First-principles data

TASK run on O vacancy next to 2 N incorporated in place of 2 O near the interface of an amorphous SiO2 film on amorphous InGaZnO4 in model 2, distance from interface 1 into the amorphous InGaZnO4: 6.6 Å (remark: one site in one model; a metastable level in HSE06; involves a charge at which two N have bonded as N2 or its anion; includes a wider rearrangement of the stack; an unsure charge correction; the same calculation in HSE06 missed its lab check) finished: +5/+4 CTL referenced to the VBM of amorphous InGaZnO4 = 1.45 eV